Computed values

* GaAlNAs in R3m: PW91 density of states N(E) averaged over approximately EF ± 0.2 eV 0.151 states/eV per atom, mean Fermi velocity ⟨vF⟩ 4.766 10⁵ m/s
* W2MoGeSi5 in Cm, (010) surface, 6.8 Å film: PBEsol density of states N(E) averaged over approximately EF ± 0.2 eV 0.719 states/eV per atom
* trigonal Si₂CGe in P3m1: PBE density of states N(E) averaged over approximately EF ± 0.2 eV 0.179 states/eV per atom
* iron (Fe), thin film exposing the (0001) face, ≈10 Å thick, Fe → Ni substitution at the outermost Fe sites: PBE (remark: doubtful) density of states N(E) averaged over approximately EF ± 0.2 eV 1.472 states/eV per atom, spin polarization near EF -17.61 %, maximum local spin moment 1.464 Bohr magnetons
* TaSiAs in P4/nmm, (100) surface, 7.0 Å film: LDA density of states N(E) averaged over approximately EF ± 0.2 eV 0.628 states/eV per atom
* monoclinic BaZrFe₄P₄ (010) in C2/m, slab thickness = 5.7 Å: PBEsol (remark: doubtful) density of states N(E) averaged over approximately EF ± 0.2 eV 0.919 states/eV per atom
* orthorhombic Fe₃CoPtNi (010) in Amm2, slab thickness = 3.7 Å: PBE density of states N(E) averaged over approximately EF ± 0.2 eV 1.225 states/eV per atom, spin polarization near EF -72.77 %, maximum local spin moment 3.001 Bohr magnetons
* Co₃Pd₂, thin film exposing the (001) face, film thickness ~8 Å, {210}-oriented with respect to the parent cubic axes, Cu in place of the outermost Pd: WC density of states N(E) averaged over approximately EF ± 0.2 eV 1.121 states/eV per atom, spin polarization near EF -69.76 %, maximum local spin moment 1.837 Bohr magnetons
* monoclinic PtNiGe₂ (010) in P2₁/m, slab thickness = 7.2 Å: PBEsol density of states N(E) averaged over approximately EF ± 0.2 eV 0.502 states/eV per atom
* hcp Ag in P63/mmc, (0001) surface, 4.8 Å film: LDA+SOC (remark: doubtful) density of states N(E) averaged over approximately EF ± 0.2 eV 0.308 states/eV per atom
* Zintl phase sodium thallide (001), slab thickness = 9.6 Å: r2SCAN+SOC (remark: doubtful) density of states N(E) averaged over approximately EF ± 0.2 eV 0.470 states/eV per atom
* monoclinic PtCu₂ (100) in C2/m, slab thickness = 4.0 Å: PBEsol (remark: doubtful) density of states N(E) averaged over approximately EF ± 0.2 eV 0.694 states/eV per atom